DFT results

Compound & System & Theory & Einstein wavenumber ν̃_E in the stiffest direction with the remaining atoms held fixed [cm^-1] & Einstein-oscillator wavenumber ν̃_E for one atom vibrating along its second-stiffest axis in an otherwise rigid lattice [cm^-1] & Einstein wavenumber along the softest principal axis (all other atoms fixed) [cm^-1] \\
\hline
AlN (aluminum nitride) & Si–Mg defect pair (SiAl–MgAl), charge +1, C1 symmetry, atom: the defect's Si, with 4 N as neighbours & r2SCAN & 583 & 548 & 531 \\
GaN (gallium nitride) & F–Mg defect pair (F$_{\mathrm{i}}$–Mg$_{\mathrm{Ga}}$), charge 0, Cs symmetry, atom: the defect's Mg, with 1 F, 4 N and 2 Ga as neighbours & r2SCAN & 450 & 446 & 380 \\